Crystal & Space group & Case & Theory & Remark & Result & expt. \\
\hline
ordered LiTa0.5Nb0.5O3 & R3 & neutral oxygen vacancy defect (site 2 of 2), periodic cell with 40 atoms & PBEsol & - & mean outward relaxation of the nearest neighbours around the defect 0.053 Å; max. displacement of host atoms 0.129 Å & - \\
ordered Cd0.5Hg0.5S0.5Se0.5 & P3m1 & (11-20) surface plane, thickness t = 4.3 Å & PBE & - & ionization potential 5.81 eV & - \\
MgO (magnesium oxide) & - & thin film exposing the (10-10) face, thickness of about 12 Å, with substitution of the outermost Mg by Zn & r²SCAN & - & electron affinity χ 3.25 eV & - \\
GeSi4C & P3m1 & Al substituting for Ge, 1 in 4 & r²SCAN & - & substitution energy 0.09 eV & - \\
In2O3 & C2/m & - & LDA & doubtful: it includes the strain energy of another functional's geometry & formation energy from the elements -1.79 eV atom⁻¹ & In2O3 (C-M2O3 type, Ia-3): formation enthalpy -926 kJ/mol (298 K) \\
NiAs-type CrTe & - & (10-10) surface plane, thickness t = 7.0 Å & revPBE & doubtful: it includes the strain energy of another functional's geometry & γ_surf 0.24 J m-2 & - \\
ordered CsCl0.5Br0.5 & P4/mmm & neutral bromine vacancy defect, periodic cell with 32 atoms & PBEsol & - & net spin magnetization integrated over the cell 1.003 μB; largest local magnetic moment (spin contribution) 0.011 μB & - \\
MgZnO2 & P3m1 & (11-20) surface, 8.2 Å film & PBE & - & electron affinity χ 3.18 eV & - \\
InAlNSb & R3m & selenium incorporated on the nitrogen sublattice, Se doping level: 25% & PBE & - & electronic density of states near the Fermi level (within about 0.4 eV) 0.202 states/eV per atom & - \\
SiC & Ama2 & (100) surface plane, thickness t = 5.7 Å & optB86b-vdW & doubtful: it includes the strain energy of another functional's geometry & γ_surf 0.17 J m-2 & SiC (phase not stated): mean surface energy 2.8 J/m² (ceramic) \\
TaAsO & P21/c & (010) surface, 5.6 Å film & PBEsol & - & electron affinity χ 4.61 eV & - \\
ScSbSe2Te & R3m & two-dimensional structure, layer count 1 & PET-OMat-S+D3(BJ) (machine-learned potential) & - & energy of cleavage 0.40 J m-2 & - \\
GeSi3 & P-4m2 & P substituting for Ge, 1 in 8 & PBEsol & - & cell length a 3.867 Å; lattice parameter c 5.487 Å; avg. dopant–NN distance (4 neighbors) 2.338 Å; per-atom volume change ΔV/V0 -1.211 % & - \\
GeSb2Te4 & R-3m & aluminum incorporated on the germanium sublattice, 1 in every 4 substituted & PBE & doubtful: it includes the strain energy of another functional's geometry & substitution energy -0.80 eV & - \\
ilmenite TiFeO3 & - & neutral iron self-interstitial, periodic cell with 40 atoms & r²SCAN & - & electronic density of states near the Fermi level (within about 0.4 eV) 0.356 states/eV per atom; spin polarization near the Fermi level -93.68 %; net spin magnetization integrated over the cell 34 μB; largest local magnetic moment (spin contribution) 3.405 μB & - \\
TaSiAs & P4/nmm & (100) surface, 8.7 Å film & LDA & doubtful: it includes the strain energy of another functional's geometry & γ_surf 2.23 J m-2 & - \\
Hf3C2N & Immm & (001) surface plane, thickness t = 14.6 Å & PBE & - & WF 3.43 eV & - \\
ordered Ta0.5Nb1.5GeSe & C2 & - & PET-MAD-S 1.6 (machine-learned potential) & - & formation energy from the elements -0.55 eV atom⁻¹ & - \\
K2TaNbO6 & Fm-3m & neutral K vacancy, 40-atom cell, from the pure elements & MACE-MPA-0 (machine-learned potential) & - & defect formation energy 3.28 eV & - \\
ordered Hf0.25Zr0.75Se2 & P-3m1 & two-dimensional structure, 3 layers thick & r2SCAN+rVV10 & - & theoretical E_gap 0.53 eV & - \\
ordered Sc0.5Al0.5N & P4/mmm & - & vdW-DF2 & - & V/N 10.8 Å3/atom & - \\
Ag2ClBr & R-3m & (11-20) surface, 8.1 Å film & revPBE & - & electron affinity χ 4.42 eV & - \\
Ta4Si3C & Pm-3m & - & MACE-MPA-0 (machine-learned potential) & - & ΘD (elastic) 400.2 K & - \\
Sn2SiGe3 & P3m1 & neutral Ge vacancy (next to 1 Ge and 3 Sn), 24-atom cell & PBEsol & doubtful & electronic density of states near the Fermi level (within about 0.4 eV) 0.276 states/eV per atom & - \\